1. tetragonal GeS2 (I-42d), (110) surface, 5.9 Å film: HSE06@PBE calculated band gap Eg 3.08 eV [observed: bulk GeS2 (phase not stated): band gap 3.4 eV]
2. TiTa2Nb2N5 (C2/m, #12), oxygen substituting for nitrogen (next to 2 Nb, 3 Ta and 1 Ti), 20% O: DFT (PBEsol) lattice parameter along the a axis 9.804 Å, b-axis length 4.313 Å, lattice parameter c 6.899 Å, average distance from the dopant site to its 6 nearest neighbors 2.291 Å, ΔV/V (per-atom volumes) 0.927 %